r2SCAN meta-GGA predicts that Be2GeSiP4 (I-4) has a mean on-site force constant Φ_ii of Be of 148 N/m, a mean on-site force constant Φ_ii of Ge of 237 N/m, a mean on-site force constant Φ_ii of Si of 259 N/m and a mean on-site force constant Φ_ii of P of 220 N/m. r2SCAN meta-GGA predicts that CsIO3 (R3m) has a mean on-site force constant Φ_ii of Cs of 34 N/m, a mean on-site force constant Φ_ii of I of 643 N/m and a mean on-site force constant Φ_ii of O of 201 N/m. r2SCAN+rVV10 predicts that V2O5 (Pnma) has a mean on-site force constant Φ_ii of V of 759 N/m and a mean on-site force constant Φ_ii of O of 276 N/m. r2SCAN meta-GGA predicts that ScFe2Si2 (Pbcm) has a mean on-site force constant Φ_ii of Sc of 166 N/m, a mean on-site force constant Φ_ii of Fe of 198 N/m and a mean on-site force constant Φ_ii of Si of 194 N/m.